Calculated properties

formula; symmetry; system; method; remark; result
GaIr2SiY; P4/nmm; -; LDA; -; density of states within about 0.2 eV of the Fermi level 0.575 states/eV per atom
Ir3Ru; Pm-3m; -; r²SCAN; -; "density of states within about 0.2 eV of the Fermi level 0.904 states/eV per atom; mean Fermi velocity 6.877 10⁵ m/s"
Hf5Zn3; P4/mmm; (110) surface plane, 11.3 Å film; WC; -; density of states within about 0.2 eV of the Fermi level 0.950 states/eV per atom
Ir4Ni5; I4/mmm; (110) surface plane, 22.0 Å film; HSE06; -; density of states within about 0.2 eV of the Fermi level 0.920 states/eV per atom
PtTa2; I4/mmm; (110) surface plane, 9.9 Å film; TM; -; density of states within about 0.2 eV of the Fermi level 1.074 states/eV per atom
BiLu2O2; -; (101) thin film, about 7 Å thick (on the ordered crystal's own axes); HSE06; -; density of states within about 0.2 eV of the Fermi level 0.182 states/eV per atom
BaIr2Sn2; I4/mmm; (100) surface plane, 6.7 Å film; r²SCAN; -; density of states within about 0.2 eV of the Fermi level 0.509 states/eV per atom
GaLa6Sb2; -; (10-10) thin film, about 15 Å thick (on the ordered crystal's own axes), with Lu for the outermost La; r²SCAN; -; density of states within about 0.2 eV of the Fermi level 1.247 states/eV per atom
Al6La2Pd; P-3m1; -; HSE06; -; density of states within about 0.2 eV of the Fermi level 0.475 states/eV per atom
MgZnGa; P-6m2; (11-20) surface, 10.8 Å film; PBEsol+D3(BJ); -; density of states within about 0.2 eV of the Fermi level 0.463 states/eV per atom
C40 tantalum digermanide; -; -; r²SCAN; -; density of states within about 0.2 eV of the Fermi level 0.359 states/eV per atom
CaNi4Sn2; I4/mcm; (101) surface plane, 10.9 Å film; HSE06; -; density of states within about 0.2 eV of the Fermi level 0.402 states/eV per atom
Al6Fe5; Immm; (001) surface plane, 5.9 Å film; r²SCAN; -; "density of states within about 0.2 eV of the Fermi level 0.533 states/eV per atom; spin polarisation near the Fermi level -32.28 %; largest spin moment on one atom 2.398 μB"
U3O8 (triuranium octoxide); Cmmm; (100) surface plane, 3.5 Å film; PBEsol; doubtful; "density of states within about 0.2 eV of the Fermi level 1.225 states/eV per atom; spin polarisation near the Fermi level 97.26 %"
HfSi4Ti; F222; (110) surface plane, 4.2 Å film; PBEsol; -; density of states within about 0.2 eV of the Fermi level 0.454 states/eV per atom
CuIr8; I4/mmm; (110) surface plane, 11.4 Å film; OFR2; -; density of states within about 0.2 eV of the Fermi level 1.320 states/eV per atom
TaZn4Zr5; P4/mmm; (110) surface plane, 7.1 Å film; BEEF-vdW; -; density of states within about 0.2 eV of the Fermi level 1.180 states/eV per atom
AuPt2; I4/mmm; (110) surface plane, 9.9 Å film; vdW-DF-cx; -; density of states within about 0.2 eV of the Fermi level 1.390 states/eV per atom
CTi4; R-3m; -; r²SCAN+D3(BJ)-ATM; -; density of states within about 0.2 eV of the Fermi level 0.997 states/eV per atom
CrFeV; P4/nmm; -; r²SCAN; doubtful; "density of states within about 0.2 eV of the Fermi level 0.487 states/eV per atom; spin polarisation near the Fermi level -0.66 %; largest spin moment on one atom 2.312 μB"
HfN2Ti; Pmmn; -; r²SCAN; -; density of states within about 0.2 eV of the Fermi level 0.344 states/eV per atom
Ca5PdAu4; -; (110) film, about 8 Å thick, with Ag for the outermost Au; PBEsol; -; density of states within about 0.2 eV of the Fermi level 0.582 states/eV per atom
NaSmTe2; R-3m; (11-20) surface plane, 9.0 Å film; PBEsol; -; "density of states within about 0.2 eV of the Fermi level 2.469 states/eV per atom; spin polarisation near the Fermi level 90.65 %; largest spin moment on one atom 5.506 μB"
Mo6Ti; Fmmm; (100) surface plane, 7.8 Å film; HSE06; -; density of states within about 0.2 eV of the Fermi level 0.714 states/eV per atom